Computed values

monoclinic Ca2AgZn3 (Cm, #8) | r2SCAN meta-GGA | volume 21 Å³ per atom
Sr5V3O12(O2) (P63/m) | HSE06 hybrid DFT | calculated gap of one spin 5.39 eV
cubic Ta3RuAl2C (Fd-3m, #227) | r2SCAN meta-GGA | mean Bader charge (Ta) 1.06 e | mean Bader charge (Ru) -3.77 e | mean Bader charge (Al) 1.35 e | mean Bader charge (C) -2.11 e
K3BrF6 (P21/c) | HSE06 hybrid DFT | calculated least direct gap 5.03 eV | calculated band gap with spin-orbit coupling 4.97 eV